[r²SCAN] NbAu2 in P6/mmm, +1% (0001) biaxial strain: density of states within about 0.2 eV of the Fermi energy = 0.303 states/eV per atom, E_strain = 4.327 meV per atom, mean in-plane stress σ∥ (positive = tensile) = 4.123 GPa
[GGA-PBEsol] UCo5Si3 in P4/mmm, +2.25% biaxial strain in the (001) plane, other dimensions held (remark: doubtful: a control may not isolate what it is meant to, or may not be quite as described): net spin moment = 0.65 μ_B/atom